{"compound": "Au2PdNiBa6", "space_group": "R3", "method": "r²SCAN", "Ba-5d N(EF) per eV per Ba atom": 0.49, "Ni-3d N(EF) per eV per Ni atom": 0.15, "Pd-4d N(EF) per eV per Pd atom": 0.047, "Au-5d N(EF) per eV per Au atom": 0.015}
{"compound": "PtMgBi2O6", "space_group": "P21/c", "method": "r²SCAN", "band gap pressure coefficient [meV/GPa]": 10.6, "calculated band-gap deformation potential dE_g/d ln V [eV]": -1.09, "calculated dE_g^dir/d ln V [eV]": -1.43, "bulk modulus B [GPa]": 103}
{"compound": "Ba2MgUTe5", "space_group": "Cmc21", "method": "r2SCAN+rVV10", "⟨q_Bader⟩(Ba) [e]": 1.42, "⟨q_Bader⟩(Mg) [e]": 1.59, "⟨q_Bader⟩(U) [e]": 1.77, "⟨q_Bader⟩(Te) [e]": -1.24}
{"compound": "PdCs3F6", "space_group": "P4/mnc", "method": "r²SCAN", "average Bader volume per Cs atom [Å³]": 35.4, "average Bader volume per Pd atom [Å³]": 12.4, "average Bader volume per F atom [Å³]": 16.2}